Calculated properties

Q: What does HSE06 give for Cr on the Zn site in B4 ZnO (charge +2, spin 1, about C3v symmetry, nucleus: Zn with 4 O at 1.94 to 2.11 Å, 3.27 Å from the atom with the most spin, mean of 9 alike) (remark: the isotropic part lacks core polarization)?
A: The principal component of A(⁶⁷Zn) with the smallest absolute value is 2.06 MHz, the zinc-67 hyperfine interaction along the principal axis of intermediate coupling strength is 2.11 MHz and the largest-magnitude principal value of the ⁶⁷Zn hyperfine tensor is 2.75 MHz.